[DFT-LDA] perovskite BaTiO3 with 4 K on the Ba site and 4 Nb on the Ti site in 8 formula units, single SQS, fully relaxed, space group Cc, pseudocubic a ≤ b ≤ c (remark: not checked against measurements): a-axis length = 3.951 Å, cell length b = 3.968 Å, unit-cell dimension c = 3.968 Å, V_cell/Z = 62.20 Å3, mean octahedron–anion–octahedron bond angle = 175.3 degrees, largest departure of a unit-cell angle from 90° = 0.1 degrees
[r2SCAN+rVV10] wurtzite-phase GaN in which phosphorus occupies 2.08% of the anion positions, unstrained Ga48PN47 supercell (remark: not checked against measurements): cell length a = 3.190 Å, cell length c = 5.199 Å